DFT results

BaCrCl4 (I4/mcm), element: Cr by PBEsol+U+V → mean linear-response U 5.86 eV, mean linear-response V (metal–ligand) 0.49 eV, d-orbital contribution to the valence band maximum from PBEsol+U+V 4 %
tetragonal VO(AsO4) (P4/n, #85), element: V by PBEsol+U+V → mean linear-response U 6.97 eV, mean linear-response V (metal–ligand) 1.36 eV, d-orbital contribution to the valence band maximum from PBEsol+U+V 0.0 %